| Crystal | System | Theory | Remark | Dopant solution energy referenced to NH3 (taken up) and H2O (released) [eV per N] | Doping-induced change in the vacuum-level step (face with the higher undoped vacuum level minus face with the lower) [eV] |
|---|---|---|---|---|---|
| Pca2_1 HfO2 (010) slab in vacuum (6 cation layers) | polar axis c, 2×1 cell, bare, doped with 2 N for O and 1 O vacancy per 53 Å² cell, dopants in the outermost cation layer at the face with the higher vacuum level before doping | LDA on r2SCAN+rVV10 geometries | not checked against measurements | 2.622 | -0.31 |